First-principles data

PtAu7 [Fm-3m], neutral Au monovacancy (V(Au)) (next to 12 Au), periodic cell with 32 atoms by SOGGA11 => density of states within about 0.4 eV of the Fermi energy 0.310 states/eV per atom
Ti2Rh [I4/mmm], Zn replacing Rh (Zn(Rh)), site fraction 1/9 by HSE06 => density of states within about 0.4 eV of the Fermi energy 0.408 states/eV per atom
Zr3O2Se3Te [Cm] by MS-B86bl => density of states within about 0.4 eV of the Fermi energy 0.168 states/eV per atom
Ba2AuSn3 [Fmmm] by PBEsol => density of states within about 0.4 eV of the Fermi energy 0.418 states/eV per atom